Calculated properties

* TiNbAs [P4/nmm]: SCAN+rVV10 calculated band gap 0.0 eV
* GeH2ClI [Pna2_1, no. 33], at 2 GPa: r2SCAN+D3(BJ) calculated band gap 3.6 eV
* hafnium tetrachloride [P2/c, no. 13]: HSE06@PBE calculated band gap 5.4 eV
* MgLiCuSnSTe3 [P1, no. 1]: r2SCANh calculated band gap 1.4 eV
* BaGeBr6 [Fm-3m]: SOGGA calculated band gap 0.8 eV
* V4NO [I4_1md, no. 109], on the lattice of Ti4NO: PBEsol calculated band gap 0.0 eV
* L12 Cu3Ag: HSE03 calculated band gap 0.0 eV
* In7PN4Sb2 [R3m, no. 160]: HSE06 calculated band gap 0.0 eV
* Pt2Ni2Ge3Si [Pm]: r²SCAN calculated band gap 0.0 eV
* Y4HfZr3O14 [R-3m, no. 166], +1.5% biaxial strain in the (0001) plane: r²SCAN calculated band gap 3.5 eV
* Cs2TiF2Br4 [C2/m, no. 12]: B3PW91 calculated band gap 3.2 eV
* In5GaSb5As [P3m1], +1.5% biaxial strain in the (0001) plane, other dimensions held: PBEsol calculated band gap 0.0 eV
* HfTi2C [Cmmm, no. 65]: WC calculated band gap 0.0 eV
* Sn3SiS4Se4 [P2/m, no. 10], +0.75% biaxial strain in the (100) plane: HSE06+D3 calculated band gap 1.5 eV
* calcium pyroarsenate [P-1, no. 2]: PBEsol calculated band gap 3.4 eV
* TiWAl6 [C2/m], -1% uniaxial strain along [100]: WC calculated band gap 0.0 eV
* Bi2TeO6 [Cmce, no. 64], -3% biaxial strain in the (100) plane, other dimensions held: HSE06 calculated band gap 3.0 eV
* PS3F [Pc], +1.2% biaxial strain in the (100) plane: HSE06+D3 calculated band gap 3.4 eV
* HgMgSeTe [Pmn2_1, no. 31]: WC calculated band gap 0.2 eV
* RbRuTe2 [C2/c, no. 15], at 1.5 GPa: HSE06 calculated band gap 0.0 eV
* Rb3TcO4 [I-42m, no. 121], +2% uniaxial strain along [100], other dimensions held: HSE06 calculated band gap 2.2 eV
* Ga3Sn5 [Pmmm, no. 47]: LDA calculated band gap 0.0 eV
* zinc tin nitride [R3m, no. 160], started as Cm: rev-vdW-DF2 calculated band gap 0.0 eV
* HfOSe [P4/nmm], -2.25% biaxial strain in the (110) plane, other dimensions held: LDA calculated band gap 0.6 eV